Computed values

Within r2SCAN meta-GGA, tarbuttite (Zn2(PO4)(OH)) is found to have a u_rms(Zn) along a at 298 K of 0.088 Å, an rms displacement u_rms of Zn along [010] at T = 298 K of 0.086 Å, a r.m.s. amplitude of thermal vibration of Zn along the c-axis at T = 298 K of 0.105 Å, a u_rms(H) along a at 298 K of 0.170 Å, an rms displacement u_rms of H along [010] at T = 298 K of 0.169 Å and a r.m.s. amplitude of thermal vibration of H along the c-axis at T = 298 K of 0.128 Å. Sn2O(C4O4)·H2O (C2/m) was studied in r2SCAN and r2SCAN+rVV10, where its static dielectric constant κ equals 14.8. Within r2SCAN meta-GGA, AlSnO3 (P-31m, trigonal) (absolute temperature 300 K) is found to have a lattice heat conductivity of 22 W/(m·K), a monoisotopic lattice thermal conductivity of 22 W/(m·K), a κL at 100 nm grain size of 8.9 W/(m·K), a lattice thermal diffusivity of 10 mm²/s, a CV of 2.12 MJ/(m³ K) and a heat-capacity-weighted anharmonic phonon linewidth as a percentage of frequency of 0.99. Within HSE06 + SOC, electrons in Y2WO6 (P2/c) (remark: The electrons are so heavy that they may hop rather than move in bands, which the calculation assumes) is found to have a 600 K Seebeck coefficient when doped to 1e+18 carriers per cubic centimeter of -804 μV K⁻¹, a 600 K Seebeck coefficient when doped to 1e+19 carriers per cubic centimeter of -606 μV K⁻¹, a 600 K Seebeck coefficient when doped to 1e+20 carriers per cubic centimeter of -408 μV K⁻¹ and a 600 K Seebeck coefficient when doped to 1e+21 carriers per cubic centimeter of -207 μV K⁻¹. Dion–Jacobson RbLaTa2O7 was studied in r2SCAN meta-GGA (remark: has imaginary modes), where its largest imaginary phonon frequency equals -113 cm⁻¹ and its ω_max equals 937 cm⁻¹. TTCP (Ca4O(PO4)2) was studied in r2SCAN meta-GGA (remark: signs depend on the cell's orientation), where its Pockels coefficient r32 equals 0.01 pm/V and its Pockels coefficient r52 equals -0.01 pm/V. TmBi2O4Br (P4/mmm, tetragonal) (absolute temperature 300 K) was studied in r2SCAN meta-GGA, where its κL along a equals 8.9 W/(m·K), its lattice contribution to the b-axis thermal conductivity equals 8.9 W/(m·K) and its lattice thermal conductivity along the c axis equals 1.4 W/(m·K). CsH2PO3 (P21/c, monoclinic) was studied in r2SCAN meta-GGA, where its Cs RMS displacement per axis at 298 K equals 0.172 Å, its H RMS displacement per axis at 298 K equals 0.230 Å, its P RMS displacement per axis at 298 K equals 0.160 Å and its O RMS displacement per axis at 298 K equals 0.196 Å.